Computed values

| formula | space group | case | theory | remark | result |
|---|---|---|---|---|---|
| trigonal Sn2ZnSb2 | P3m1, trigonal | - | PET-MAD-S 1.6 (machine-learned potential) | - | enthalpy of formation 0.1 eV atom⁻¹ |
| orthorhombic ZrNiSi3 | Cmmm, orthorhombic | - | MACE-MPA-0 (machine-learned potential) | - | cell volume per atom 15 Å³/atom |
| orthorhombic TiWNi2Al4 | Pmm2, orthorhombic | - | DFT-HSE06 | - | D(E) averaged from about 0.2 eV below to about 0.2 eV above EF 0.406 states/eV per atom |
| triclinic ZnTl3AsSe4 | P1, triclinic | under biaxial strain of -1% in the (001) plane | DFT-r2SCAN | - | total energy per atom referenced to zero strain 1.110 meV atom⁻¹; average in-plane stress (tensile positive) -0.565 GPa |
| rhombohedral strontium zinc oxide | R-3m, rhombohedral | +2% biaxial strain in (10-10), no Poisson relaxation | DFT-r2SCAN | - | hole eff. mass (directional harmonic avg.) 1.453 mₑ; total energy per atom referenced to zero strain 8.150 meV atom⁻¹; average in-plane stress (tensile positive) 3.513 GPa |
| orthorhombic TiPdSi | Pnma, orthorhombic | - | optB88-vdW | - | theoretical energy band gap 0.0 eV |
| cubic K2BiRuO6 | Fm-3m, cubic | with the lattice vectors of K2NbRuO6 | DFT-PBEsol | - | magnetic moment per atom 0.3 Bohr magnetons per atom |
| tetragonal Co2ZrSi2 | I4/mmm, tetragonal | under biaxial strain of +3% in the (100) plane | DFT-r2SCAN | - | D(E) averaged from about 0.2 eV below to about 0.2 eV above EF 0.456 states/eV per atom; average in-plane stress (tensile positive) 10.04 GPa |
| orthorhombic PdFeOTe | Pmmn, orthorhombic | UUDD spin arrangement | DFT-PBEsol | - | magnetic moment per atom 0.0 Bohr magnetons per atom |
| triclinic C6H10ClNPbS2 | P-1, triclinic | - | r²SCAN+D3(BJ) | - | enthalpy of formation -0.3 eV atom⁻¹ |
| triclinic C19H14F6N2 | P-1, triclinic | under an applied pressure of 0.5 GPa | rVV10 | - | theoretical smallest direct gap 1.635 eV |
| triclinic PdS6Br2 | P-1, triclinic | - | rev-vdW-DF2 | - | hole eff. mass (directional harmonic avg.) 1.232 mₑ |
| orthorhombic Fe14CoCd | Cmmm, orthorhombic | - | DFT-PBEsol | - | D(E) averaged from about 0.4 eV below to about 0.4 eV above EF 0.931 states/eV per atom; spin polarisation of the electronic states near the Fermi level 12.16 %; maximum local spin moment 2.376 μ_B |
| cubic LiLuNiPb | F-43m, cubic | under biaxial strain of +1.5% in the (001) plane | PBE0-1/3 | doubtful: the k-points may have missed a band edge, or a crossing of bands | theoretical energy band gap 1.0 eV |
| tetragonal Ti3Ag2Al | P4/mmm, tetragonal | - | DFT-PBEsol | - | enthalpy of formation -0.1 eV atom⁻¹ |
| rhombohedral Rb3SbSeTe3 | R3m, rhombohedral | - | TASK | - | hole eff. mass (directional harmonic avg.) 1.213 mₑ |
| tetragonal ScRu2P2 | I4/mmm, tetragonal | - | r²SCAN+rVV10 | - | D(E) averaged from about 0.2 eV below to about 0.2 eV above EF 0.372 states/eV per atom |
| AlB2 | P6/mmm | +3% uniaxial strain along [11-20], other dimensions held | DFT-r2SCAN | - | mean NN distance 1.947 Å; shortest center-to-vertex distance in the Al coordination polyhedron 2.377 Å; d_max from Al to its first coordination shell 2.408 Å |
| CsCl-type ScAu | - | - | DFT (LDA) | - | D(E) averaged from about 0.2 eV below to about 0.2 eV above EF 0.782 states/eV per atom; mean magnitude of the group velocity on the Fermi surface 5.118 10⁵ m/s |
| triclinic Cr4Al11 | P-1, triclinic | under an applied pressure of 8 GPa | DFT-r2SCAN | doubtful: the cells may differ in a second way, such as a distortion that only some of them made, so their differences needn't come from the stated change | D(E) averaged from about 0.4 eV below to about 0.4 eV above EF 0.390 states/eV per atom; spin polarisation of the electronic states near the Fermi level -24.52 %; maximum local spin moment 1.116 μ_B |
| monoclinic Y3Se2S2 | C2/m, monoclinic | - | MACE-MPA-0 (machine-learned potential) | - | bulk modulus B 51 GPa |
| rhombohedral Pt3Cu4 | R3m, rhombohedral | +3% biaxial strain in (10-10), no Poisson relaxation | EAM (force field) | - | total energy per atom referenced to zero strain 24.21 meV atom⁻¹; average in-plane stress (tensile positive) 9.176 GPa |
| orthorhombic Cd3HgSeS3 | Imm2, orthorhombic | - | DFT-PBEsol | - | hole eff. mass (directional harmonic avg.) 0.130 mₑ; energy relative to the Amm2 ordering 3.937 meV atom⁻¹ |
| orthorhombic WAu5 | Cmmm, orthorhombic | - | vdW-DF-cx | doubtful: it includes the strain energy of another functional's geometry | enthalpy of formation 0.4 eV atom⁻¹ |